polar orthorhombic (Pca21) HfO2 with In on 6.25% of the cation sites and compensating vacancies on 1.56% of the O sites, (111) film at 0% biaxial strain, one quasi-random Hf30In2O63 cell, single domain, axis 1 the long one and 3 along the polarization as counted from fluorite by DFT-LDA (remark: not checked against measurements) => d$_{33}$,eff of a clamped film along the film normal -1.31 pm/V
Ti-substituted HfO$_{2}$ (monoclinic, P21/c) with a Ti cation fraction of 9.38%, no applied stress, one SQS realization with cell contents Hf$_{29}$Ti$_{3}$O$_{64}$ by DFT-LDA (remark: not checked against measurements) => energy difference from the polar Pca2_1 phase, E − E(Pca2_1) -55.9 meV per formula unit
the reaction Ti(C6H6)2(g) + 3 Al(CH3)3(g) + 9/2 H2(g) → Al3Ti(s) + 2 C6H6(g) + 9 CH4(g) by r2SCAN+rVV10//rev-vdW-DF2 (remark: this method missed its lab check, putting depositions too far uphill) => reaction energy without zero-point or thermal corrections -8.08 eV, thermodynamic driving force as ΔG of reaction at 200 °C, each gas at 1 bar -7.90 eV, thermodynamic driving force as ΔG of reaction at 300 °C, each gas at 1 bar -8.03 eV, thermodynamic driving force as ΔG of reaction at 400 °C, each gas at 1 bar -8.12 eV
the gas-phase reaction VO(OiPr)3 → VO(OH)(OiPr)2 + propene by transition-state theory on ωB97M-V//PBE0-D3(BJ) (remark: not checked against measurements) => log10 of the high-pressure-limit rate constant in s⁻¹ at 200 °C -12.2, log10 of the high-pressure-limit rate constant in s⁻¹ at 300 °C -7.5, log10 of the high-pressure-limit rate constant in s⁻¹ at 400 °C -4.2
As2Se3 (C2/m), La on As's site, on the 4i site with 3 Se neighbours at a mean 2.47 Å, in the growth that favours it most, with chemical potentials relative to the elements of -5.7 eV for La and 0 eV for As by r2SCAN+rVV10 with HSE06 band edges (remark: not checked against measurements) => defect formation energy at the valence band maximum (q = 0) 0.70 eV, defect formation energy E^f for a mid-gap Fermi level 0.70 eV
In-site-doped InAs (F-43m) with 6.6×10²⁰ Cd atoms per cm³ (3.7% of that sublattice), neutral dopants in a periodic supercell, lattice constants fixed at the undoped r2SCAN+rVV10 values, without SOC by TASK on r2SCAN geometries (remark: the same calculation in HSE06 missed its lab check) => blue shift of the absorption edge 0.385 eV, free-hole optical mass m$_{opt}$ 0.473 m_0, bare plasma frequency ω$_{p}$ 1.39 eV
ALD surface step Co(CH$_{3}$CH(CH$_{2}$)NC(CH$_{3}$)NCH(CH$_{3}$)CH$_{3}$)* → Co* + CH$_{3}$CH(CH$_{2}$)NC(CH$_{3}$)NCH(CH$_{3}$)CH$_{3}$* on the Al/Co-terminated CoAl(110) slab by optB88-vdW//rev-vdW-DF2 (remark: this method puts whole depositions too far uphill; the program warned about an electronic state) => reaction energy relative to isolated adsorbed species, without coadsorbate interactions -0.32 eV
amorphous indium gallium zinc oxide with an atomic ratio of In:Ga:Zn = 10:1:1, metal atom (of those within 4 Å) whose 1s level changes most at an O vacancy (charge +2) by r2SCAN ΔSCF (remark: not checked against measurements; a learned potential made the glass; without the cell's charged background, about 0.2 eV higher per unit of positive charge; some sites aren't minima in HSE06; some sites include a lasting rearrangement of the glass) => average In 3d binding energy shift for 16 sites occupied by In, with respect to the In average in the defect-free film 0.40 eV, minimum In 3d core-level binding-energy shift over 16 In sites (relative to the In mean in the defect-free film) -0.07 eV, E$_{b}$(In 3d, highest of 16 In sites) − E$_{b}$(In 3d, defect-free film mean) 0.96 eV